compound & space group & method & remark & energy of formation [eV/atom] \\
\hline
Hf3As4 & I-43d & MS1 & - & -0.82 \\
ScGa2AlN4 & Pmm2 & rVV10 & doubtful: it includes the strain energy of another functional's geometry & -1.03 \\
AgKCsSb & P2_1/m & DFT (LDA) & doubtful: it includes the strain energy of another functional's geometry & -0.39 \\
AlY3O & Pm-3m & hybrid DFT (HSE06) & doubtful: it includes the strain energy of another functional's geometry & -1.46 \\
Sn2GaPtBa & I4mm & r2SCAN+SOC & - & -0.73 \\
CdBeSe2 & Pmn2_1 & BLYP & - & -0.72 \\
GaY4Si3 & Cm & MACE-MPA-0 (machine-learned potential) & - & -0.82 \\
CuSrGe2 & R-3m & DFT (r2SCAN) & - & -0.36 \\
NbRhPtCu & I-4m2 & DFT (LDA) & - & -0.48 \\
zinc tantalate (ZnTa2O6) & C2 & DFT (r2SCAN) & - & -2.74 \\
Al5P4Sb & R3m & LAK & doubtful: it includes the strain energy of another functional's geometry & -0.58 \\
KHg2GaTe4 & I-42m & DFT (PBEsol) & - & -0.32 \\
Zn2AgMg3 & P4/mmm & DFT (PBEsol) & - & -0.12 \\
HgNaCsSe2 & I-4m2 & DFT (r2SCAN) & - & -0.99 \\
CdCu2SiSTe2Se & Cm & PET-OMat-S (machine-learned potential) & - & -0.29 \\
TaHfTiGe6 & P2 & DFT (LDA) & doubtful: it includes the strain energy of another functional's geometry & -0.46 \\
CoSiN2 & P6_3/mmc & MACE-MPA-0 (machine-learned potential) & - & 0.16 \\
LaAl2Ca & Fm-3m & hybrid DFT (HSE06) & - & -0.31 \\
ZnCdSi2SbP3 & P1 & DFT (r2SCAN) & - & -0.21 \\
NbAg2LiSe2S2 & P2 & DFT (r2SCAN) & - & -0.79 \\
AuBaGe & P-6m2 & DFT (PBEsol) & - & -0.66 \\
SnMg & Pm-3m & MACE-MPA-0 (machine-learned potential) & - & -0.09 \\
Cd2GeSiAs4 & I-42m & BEEF-vdW & - & -0.01 \\
InGaAt6 & C2 & r2SCAN+D3(BJ) & - & -0.64 \\